Q: What does r²SCAN+SOC give for a Zr substitutional on Sr in tetragonal SrZn₄Si₃ [P4/mmm, #123] (1 in 4)?
A: The density of electronic states g(E) within roughly 0.4 eV on either side of the Fermi level is 0.256 states/eV per atom.

Task: estimate the B3LYP result for a neutral vacant O site (site 2 of 3) in rhombohedral Sr₃La₄O₉ [R3, #146] (32-atom cell).
Answer: computed widest band gap in the vicinity of the Fermi level 2.639 eV and computed HOMO-LUMO gap 1.336 eV

Q: What does TM give for a Pt substitutional on Rh (next to 1 Au and 6 La) in rhombohedral La₆Rh₂CoAu [R3, #146] (1 in 8)?
A: The density of electronic states g(E) within roughly 0.4 eV on either side of the Fermi level is 0.898 states/eV per atom.

Q: What does vdW-DF-C09 give for a neutral Pd vacancy in MoPd12 [Im-3] (26-atom cell, Pd-rich) (remark: doubtful: it includes the strain energy of another functional's geometry)?
A: The formation enthalpy is 1.80 eV.

Q: What does DFT (PBEsol) give for a Hg substitutional on Zn (site 1 of 2) in orthorhombic Mg₂CdZn₂O₅ [Imm2, #44] (1 in 10)?
A: The ΔE_sub is 2.52 eV.

Task: estimate the DFT (PBEsol) result for an Al substitutional on Ge in tetragonal SrRu₂Ge₂ [I4/mmm, #139] (1 in 10).
Answer: ΔE_sub 0.69 eV

Task: estimate the DFT-LDA result for a (11-20)-oriented surface of trigonal Hf₂ZrC₂N [P3m1, #156] (4.9 Å film).
Answer: E_vac − EF 3.31 eV

Q: What does r2SCAN meta-GGA give for Sn2STe [Pmc21]?
A: The bulk modulus is 22 GPa.